[ωB97M(2)//PBE0-D3(BJ)] the gas-phase reaction Hf(NMe2)4 + H2S → Hf(NMe2)3(SH) + HNMe2 (remark: not checked against measurements): reaction enthalpy at 298 K = -41.3 kJ/mol
[rev-vdW-DF2 on r2SCAN+rVV10 geometries] amorphous-phase SiO2, reaction Si-O + H2 → Si-H + H-O of one molecule with one Si-O bond, a single typical 1.62 Å bond between the attacked Si (bound to 4 O) and the leaving O (bound to 2 Si, bond angle 139°) (remark: the same calculation in r2SCAN+rVV10 missed its lab check on reaction energies; a learned potential made the glass): reaction energy (from the free gas and the empty glass, negative if favourable) = 1.46 eV
[PBEsol] single Cu adatom on the Ru(0001) surface alloy with 25 at.% Al in the outermost layer (remark: the added element's arrangement is assumed): distance to the nearest Ru atom (at the easiest hop's saddle) = 2.38 Å, height above the clean surface's outermost atom (at the easiest hop's saddle) = 1.76 Å, Bader charge (at the easiest hop's saddle) = -0.21 e, magnitude of its Hirshfeld spin moment (at the easiest hop's saddle) = 0.00 μB
[PBEsol on r2SCAN geometries] TaSi2 (No. 180), Co solute, rich limits from the elemental reference phases or the onset of spontaneous vacancy formation, neglecting secondary compound phases (remark: not checked against measurements): equilibrium activation energy of diffusion as an interstitial, from its most stable site (Ta-rich) = 3.56 eV, equilibrium activation energy of diffusion as an interstitial, from its most stable site (Si-rich) = 3.60 eV
[transition-state theory on optB88-vdW//r2SCAN+rVV10] a-Al2O3 slab with 7.2 surface OH per nm², reaction Mo(MeCp)(CO)2(NO) → Mo(MeCp)(CO)(NO)* + CO (Mo(MeCp)(CO)2(NO) = dicarbonyl(methylcyclopentadienyl)(nitrosyl)molybdenum), 1.11 nm² periodic slab, gas held at 10 Pa (remark: r2SCAN+rVV10 missed its lab check on sticking probabilities; one patch of a glass that a learned potential made; the slab has a lower form): Arrhenius activation energy of the reaction from the adsorbed state (250 °C) = 1.24 eV, log10 of the rate constant of the reaction from the adsorbed state in s⁻¹ (250 °C) = 0.0, log10 of the reverse rate constant in s⁻¹ (250 °C) = 7.2, log10 of the reaction probability per collision (250 °C) = -7.8
[r2SCAN+rVV10] a 5-atom In cluster on bare MgO(100), lowest flat-lying form: shortest In-In distance within the cluster = 2.93 Å, shortest distance to a surface O atom = 2.43 Å, net Bader charge on the cluster = -0.21 e, net Hirshfeld spin moment on the cluster = 0.8 μB, adhesion energy against the free cluster frozen in this shape (positive if bound) = 3.09 eV
[LC-ωPBE-D3(BJ)/SMD//B3LYP-D4] cleavage of the Ge–O bond by HF in water for the Ge(OH)F2-OGe(OH)3 cluster model of GeO2, microsolvated by 3 extra waters, 1 mol/L etchant, associative route (remark: this method missed its lab check): Gibbs energy of the reactant complex relative to the separated reactants (25 °C) = 19.7 kJ/mol, Gibbs energy of the first intermediate relative to the separated reactants (adduct, 25 °C) = -13.8 kJ/mol, Gibbs energy of the second transition state relative to the separated reactants (Ge-O forms, 25 °C) = 15.8 kJ/mol, Gibbs energy of the second intermediate relative to the separated reactants (adduct, 25 °C) = -12.5 kJ/mol, Gibbs energy of the third intermediate relative to the separated reactants (adduct, 25 °C) = -4.9 kJ/mol, Gibbs energy of the fourth intermediate relative to the separated reactants (adduct, 25 °C) = 2.7 kJ/mol
[optB88-vdW//r2SCAN+rVV10] clean (110) facet of W, reaction CH3O3S* + H2 → MeSO3H + H* at a full inhibitor layer of methanesulfonic acid (bound by MeSO3H → CH3SO3* + ½ H2; 6.1 per nm²), lateral cell area: 1.48 nm² (remark: r2SCAN+rVV10 missed its lab check on layers' densities and losses): reaction energy (from the separated reactants to the adsorbed products) = 0.68 eV, reaction energy (from the separated reactants to the separated products) = 1.34 eV, desorption energy of the gaseous product = 0.66 eV